DFT results

1. reaction Pt(CH3)2(cod)* → Pt(cyclo[CH2CH2CHCHCH2CHCHCH])(CH3)2* + H* on Pt(111), cod: 1,5-cyclooctadiene: r2SCAN+rVV10//rev-vdW-DF2 (remark: this method puts whole depositions too far uphill; an adsorbate's ring lies on the surface, and has nearly left its metal) energy change of the surface reaction, each species adsorbed on its own -0.65 eV
2. the reaction ZrCl2* → ZrCl* + Cl* on Al-terminated D023-ZrAl3(110): optB88-vdW//rev-vdW-DF2 (remark: this method puts whole depositions too far uphill) energy change of the surface reaction, each species adsorbed on its own 0.10 eV